DFT results

| formula | space group | method | remark | result |
|---|---|---|---|---|
| LiAl(NH2)4 | P21/c | r2SCAN+rVV10 | - | in-plane conduction-band effective mass 0.50 m_e; density-of-states mass of conduction electrons 0.49 m_e; effective conduction band density of states (300 K) 8.7e+18 cm⁻³; E_CB2 − E_CB1 1.46 eV; hole effective mass mh* 11 m_e; hole eff. mass (in-plane) 14 m_e |
| HfZr2Rh2CuAl3 | Amm2 | DFT (r2SCAN) | - | absolute value of eQV_zz/h at the zirconium nucleus 24.7 MHz; maximum zirconium nuclear quadrupole resonance (NQR) frequency 7.39 MHz; electric field gradient Vzz at Rh 16.8 ×10²¹ V/m²; EFG asymmetry parameter η at the Rh site 0.03; electric field gradient Vzz at Cu 3.92 ×10²¹ V/m²; EFG asymmetry parameter η at the Cu site 0.06 |
| Cs₂PdICl₃ | Amm2 | r2SCAN+rVV10 | - | shortest Pd–Cl bond length 2.32 Å; shortest Pd–I bond length 2.60 Å; shortest Cs–Cl bond length 3.47 Å |
| Ag5GaAl6 | C2/m | DFT (r2SCAN) | - | bulk modulus B0 96 GPa |
| CsBeAs | C2/m | r2SCAN+rVV10 | - | mean atoms-in-molecules (AIM) charge on Cs 0.73 e; mean atoms-in-molecules (AIM) charge on Be 1.56 e; mean atoms-in-molecules (AIM) charge on As -2.29 e |
| CsInO₂ | Pna2₁ | DFT (r2SCAN) | - | mean atoms-in-molecules (AIM) charge on Cs 0.84 e; mean atoms-in-molecules (AIM) charge on In 1.82 e; mean atoms-in-molecules (AIM) charge on O -1.33 e |
| Zr2Mn3Ni | R-3m | DFT (r2SCAN) | - | interband part of Im ε(ω) at a photon energy of 0.5 eV 40; interband part of Im ε(ω) at a photon energy of 0.75 eV 45; interband part of Im ε(ω) at a photon energy of 1 eV 45; interband part of Im ε(ω) at a photon energy of 1.25 eV 35; interband part of Im ε(ω) at a photon energy of 1.5 eV 28; interband part of Im ε(ω) at a photon energy of 2 eV 22 |
| Rb₂LiRuBr₆ | C2/m | r2SCAN+rVV10 | - | net magnetic moment μ 0.00 μB/atom |
| C₁₇H₁₁LaO₁₁ | P1̄ | hybrid DFT (HSE06) | - | calculated band-gap energy 4.08 eV |
| MgCo₄O₈ | R3m | hybrid DFT (HSE06) | - | magnitude of the largest Co magnetic moment within atomic spheres 2.48 μ_B; magnitude of the largest O magnetic moment within atomic spheres 0.19 μ_B |
| RbLiNp2Te4 | Cmcm | r2SCAN+rVV10 | - | absolute value of eQV_zz/h at the lithium nucleus 0.048 MHz; maximum lithium nuclear quadrupole resonance (NQR) frequency 0.025 MHz |
| LaRhBi₂ | I4/mmm | r2SCAN+rVV10 | - | reflectivity for light of wavelength 450 nm 46 %; reflectivity for light of wavelength 550 nm 49 %; reflectivity for light of wavelength 633 nm 53 %; reflectivity for light of wavelength 650 nm 55 % |
| Ba2HfAs3 | Cmcm | r2SCAN+rVV10 | - | elastic stiffness C44 33.7 GPa; elastic stiffness C55 28.6 GPa; elastic stiffness C66 13.6 GPa |
| Ho₂Pd₂In | P4/mbm | DFT (r2SCAN) | - | elastic stiffness C11 138 GPa; elastic stiffness C12 77.2 GPa; elastic stiffness C13 76.8 GPa; elastic stiffness C33 128 GPa; elastic stiffness C44 46.0 GPa; elastic stiffness C66 42.1 GPa |
| AgTiTeO₆ | C2/c | DFT (r2SCAN) | - | electric field gradient Vzz at Ag -10.9 ×10²¹ V/m²; EFG asymmetry parameter η at the Ag site 0.31; electric field gradient Vzz at Ti -5.42 ×10²¹ V/m²; EFG asymmetry parameter η at the Ti site 0.85; absolute value of eQV_zz/h at the titanium nucleus 32.4 MHz; maximum titanium nuclear quadrupole resonance (NQR) frequency 6.41 MHz |
| Au₂Ga₃ | P3̄m1 | DFT (r2SCAN) | - | formation energy from the elements -0.13 eV/atom |
| VW₂ | Fmmm | DFT (r2SCAN) | - | average volume per atom 15.0 A^3/atom |
| Hf3ZrRh2 | P4/mmm | DFT (r2SCAN) | - | Hf 5d electron count per atom (filled states) 2.9; occupied Hf 5d band center relative to the Fermi level -2.46 eV; Zr 4d electron count per atom (filled states) 3.2; occupied Zr 4d band center relative to the Fermi level -1.36 eV; Rh 4d electron count per atom (filled states) 8.3; occupied Rh 4d band center relative to the Fermi level -3.33 eV |
| K₂VBr₄ | Cmmm | r2SCAN+U+rVV10 shifted to the HSE06 gap | - | n∞ 1.65; ε∞ 2.71; refractive index n (λ = 589 nm) 1.67; long-wavelength refractive-index anisotropy 0.023; birefringence (λ = 589 nm) 0.028; νd 36 |
| Pd₄Al₃Ge | R3 | DFT (r2SCAN) | metallic, and in good metals electrons carry most of the heat | B/G 2.31; longitudinal acoustic velocity 5.55 km/s; shear wave velocity 2.91 km/s; Debye-averaged speed of sound 3.26 km/s; Debye characteristic temperature 397 K; theoretical minimum κL 1.1 W m⁻¹ K⁻¹ |
| calcium orthostannate | Imma | DFT (r2SCAN) | - | B/G 2.84; longitudinal acoustic velocity 6.29 km/s; shear wave velocity 3.08 km/s; Debye-averaged speed of sound 3.46 km/s; Debye characteristic temperature 421 K; theoretical minimum κL 1.2 W m⁻¹ K⁻¹ |
| Rb3AgI2 | I4/mmm | r2SCAN+rVV10 | - | average volume of rubidium atoms by Bader partitioning 31.7 Å^3; average volume of silver atoms by Bader partitioning 60.4 Å^3; average volume of iodine atoms by Bader partitioning 64.6 Å^3 |
| Co₄InAs₃ | Imm2 | DFT (r2SCAN) | - | DOS at the Fermi level 0.36 per eV per atom |
| Na2CeInS4 | P2/m | DFT (r2SCAN) | - | shortest In–S bond length 2.70 Å; shortest Ce–S bond length 2.82 Å; shortest Na–S bond length 2.86 Å |